Calculated properties

r2SCAN run on Bi4Gd4CaO13 (space group C2/m, #12) finished: average surface energy of the equilibrium crystal shape = 0.47 J m-2, fraction of the Wulff shape covered by the predominant {hkl} family = 39 %, flatness of the crystal's equilibrium form = 1.57, elongation ratio of the Wulff shape = 1.32, sphericity of the Wulff shape = 0.84, formation energy at a particle size of 5 nm = -2.464 eV atom⁻¹